Calculations on Lu-doped monoclinic ZrO₂ (P21/c) with Lu on 6.25% of cation sites and charge-compensating vacancies on 1.56% of O sites (0% biaxial strain relative to the polar phase's (001) plane, lowest-energy orientation for this phase, one Zr₃₀Lu₂O₆₃ SQS cell) with r2SCAN+rVV10 yield a mean Born effective charge of Lu of 3.83 e, a mean Born effective charge of Zr of 5.27 e and a mean Born effective charge of O of -2.63 e.

Calculations on Heusler AlZrCu₂ with PBEsol (remark: not checked against measurements) yield a ballistic conductance per area (across the (001) plane) of 0.579 ×10¹⁵ S/m², a ballistic conductance per area (across the (110) plane) of 0.615 ×10¹⁵ S/m², a ballistic conductance per area (across the (111) plane) of 0.652 ×10¹⁵ S/m² and a ballistic conductance per area (mean over all planes) of 0.619 ×10¹⁵ S/m².

With PBEsol, we obtain for a-Rh₈₀C₂₀ (formed by rapid cooling of the melt) (remark: some light atoms bonded to each other; not fully relaxed; a learned potential made the glass) a density of states at the Fermi level of 1.2 states/(eV atom).

With RPBE//r2SCAN+rVV10, we obtain for the etch step (*O)SiCl3 + HCl(g) + H2O(g) → *OH + H2O(g) + SiCl4(g) (HCl breaking the last Si-O back bond, with H2O as the proton's relay; once the site has reacted with 1 HCl) on α-quartz SiO₂(0001) with a geminal silanol density of 9.7 nm⁻² (cell area 1.44 nm²) (remark: not checked against measurements; a lower adsorbed state, with the proton already passed, may exist) a co-adsorption energy of both molecules before reaction (negative if bound) of -0.42 eV.

With RPBE + dilute-defect thermodynamics, we obtain for the Al_Mo defect in AlMo₃ [Pm-3n] (remark: not checked against measurements) an effective (Arrhenius) formation energy at 300 °C (stoichiometric crystal) of 1.24 eV, an effective (Arrhenius) formation energy at 300 °C (0.2 at.% excess Al) of 0.00 eV and an effective (Arrhenius) formation energy at 300 °C (0.2 at.% excess Mo) of 2.48 eV.

With ωB97X-V, we obtain for the transition state of the gas-phase ligand exchange RuOF4 + Al(CH3)3 → RuO(CH3)F3 + Al(CH3)2F (singlet path) a Al-F distance (forming bond) of 1.98 Å and a Al-F Mayer bond order (forming bond) of 0.31.

With r2SCAN, we obtain for Ti at the Σ3 (112)[1-10] symmetric tilt grain boundary in fcc Rh (substituting on the most compressed Rh site, one solute atom per 0.71 nm²) (remark: this method missed its lab check) a segregation energy from a substitutional site in bulk Rh (negative if bound) of 0.11 eV.

Calculations on the gas-phase ion-pair formation e⁻ + SnH2(OMe2) → SnH2⁻ + Me2O⁺ + e⁻ with ωB97M-V//ωB97X-D3(BJ) (remark: not checked against measurements) yield a thermochemical threshold energy at 0 K of 9.24 eV.

Calculations on an O atom (bonded to 1 In, 1 Ga and 1 Zn; 2.95 Å from the defect) at interstitial H (charge -1; as H on metal; nearest metals Zn at 1.6 Å, In at 2.0 Å, Zn at 2.8 Å, Zn at 3.5 Å and Zn at 3.6 Å) in amorphous phase of In-Ga-Zn-O with 2:1:2 cation stoichiometry with HSE06 on r2SCAN geometries (remark: such values missed their lab check; a learned potential made the glass; usually not the lowest form at this charge) yield a quadrupole coupling C_Q of ¹⁷O of 5.43 MHz.

Calculations on interstitial hydrogen near the interfaces of Si₃N₄ with the two polar faces of GaN (5.4 Å into the GaN from interface 2, the N face, (000-1), of GaN against Si3N4, bonded to 1 Ga + 1 N at charge +1, bonded to 3 Ga at charge -1) with r2SCAN (remark: one site in one model; the same calculation in HSE06 missed its lab check) yield a transition level above valence band of GaN (+1/-1) of 2.16 eV.

Calculations on the aqueous oxidation of the Si-Si bond of Si(SiH3)(SnH3)(OH)-SiH3 (a cluster model of SiGeSn) by peracetic acid (stepwise oxidation mechanism, 3 additional explicit waters, etchant concentration 1 mol/L) with ωB97M-V/SMD//B3LYP-D4 (remark: this method missed its lab check) yield an electronic energy of the reactant complex relative to the separated reactants of -41.9 kJ/mol, an electronic energy of the first transition state relative to the separated reactants (Si-O forms and 2 H transfers) of 11.7 kJ/mol, an electronic energy of the intermediate relative to the separated reactants (adduct) of 0.1 kJ/mol, an electronic energy of the second transition state relative to the separated reactants (Si-O forms, Si-Si breaks, O-O breaks and 2 H transfers) of 27.1 kJ/mol and an electronic energy of the product complex relative to the separated reactants of -571.6 kJ/mol.

With detailed balance with unit sticking on r2SCAN+rVV10//rev-vdW-DF2, we obtain for C₂H₄ on N-terminated ε-TaN(10-11) (remark: the same calculation in rev-vdW-DF2 missed its lab check on binding energies) a log10 of the desorption rate constant in s⁻¹ (200 °C) of -8.1, a log10 of the desorption rate constant in s⁻¹ (300 °C) of -3.8 and a log10 of the desorption rate constant in s⁻¹ (400 °C) of -0.8.

With r2SCAN, we obtain for a Ga atom (bonded to 4 O; 3.91 Å from the defect) at an O vacancy (charge 0; the missing O was bonded to 1 In, 1 Ga and 1 Zn; nearest metals Zn at 1.7 Å, In at 2.0 Å, Ga at 2.6 Å, Zn at 3.2 Å and Ga at 3.6 Å) in amorphous phase of In-Ga-Zn-O with 1:3:2 cation stoichiometry (remark: such values missed their lab check; a learned potential made the glass; the sign means little, as η is near 1) a quadrupole coupling C_Q of ⁷¹Ga of -11.4 MHz and a field-gradient asymmetry η of 0.94.

With ωB97M-V//ωB97X-D3(BJ), we obtain for CClBr₃⁻(g) → CBr₃(g) + Cl⁻(g) (remark: not checked against measurements) a dissociation energy at 0 K of 0.81 eV.

Calculations on an O atom (in C5MoO5; bonded to C; one of 5 alike) of the adsorbed product of the step Mo(CO)6 → Mo(CO)5* + CO* on pristine copper (111) substrate (surface coverage 1.14 nm⁻²) with r2SCAN ΔSCF on r2SCAN+rVV10 geometries (remark: not checked against measurements; the product may have lower forms) yield a core-level O 1s binding-energy shift (relative to O bonded to C in gaseous hexacarbonylmolybdenum, after adding the adsorbate-free surface's work function) of -2.56 eV, an initial-state part of the O 1s shift (relative to O bonded to C in gaseous hexacarbonylmolybdenum, after adding the adsorbate-free surface's work function) of -0.26 eV and a final-state (screening) part of the O 1s shift (relative to O bonded to C in gaseous hexacarbonylmolybdenum, after adding the adsorbate-free surface's work function) of -2.30 eV.

With r2SCAN ΔSCF, we obtain for an O atom (neighbours Ga at 1.87 Å (which has 4 O), Ga at 1.91 Å (4 O), Ga at 1.93 Å (4 O); 1.81 Å from the defect) at an O vacancy (charge +2; the missing O was bonded to 2 Ga and 2 Zn; nearest metals Ga at 2.2 Å, Ga at 2.4 Å, Zn at 2.5 Å, Zn at 2.7 Å and Ga at 3.0 Å) in amorphous Ga-Zn-O with Ga:Zn = 5:1 (remark: not checked against measurements; a learned potential made the glass; includes a lasting rearrangement of the glass; without the cell's charged background, about 0.2 eV higher per unit of positive charge) a core-level O 1s binding-energy shift (relative to its element's mean in the defect-free film) of 1.64 eV.